HSE06 gives Hf_Ru in B2 VRu (12.5% Hf) a density of states within about 0.4 eV of the Fermi level of 0.945 states/eV per atom.

PBEsol predicts that the Nb1 Ni2 Pt6 (100) surface (No. 12) (22.0 Å film) has a work function of 5.2 eV.

PBEsol predicts that Ta5Rh4Pt (P4/mmm) has a density of states within about 0.2 eV of the Fermi level of 0.712 states/eV per atom, a shear modulus (Hill average) of 102.7 GPa, a Young's modulus (Hill average) of 272.5 GPa, an elastic constant C11 of 445.0 GPa, an elastic constant C12 of 136.9 GPa and an elastic constant C13 of 191.2 GPa.

SOGGA gives the Cr1 La1 Se3 (010) surface (No. 62) (5.9 Å film) (remark: doubtful: it includes the strain energy of another functional's geometry) a surface energy of 1.0 J/m².